At the RPBE level, Ir self-diffusion along the coincidence interface of Ir(111) with TiN(001) (16:11 coincidence cell, rotation angle 4.3°, TiN strained by 3.6% and 0.3%) (remark: the same calculation in r2SCAN missed its lab check; an idealized interface) shows a vacancy formation energy of Ir of 1.07 eV and a formation energy E_f of the Ir self-interstitial defect of 3.32 eV.
According to r2SCAN, interstitial ruthenium (Ruᵢ) in sapphire (alumina) (total magnetic moment 1 μB for q = +3 and 0 μB for q = +2, metastable configuration at q = +2) (remark: such values missed their lab check) has an emission linewidth at 0 K for electron capture by the +3 charge state of 0.72 eV.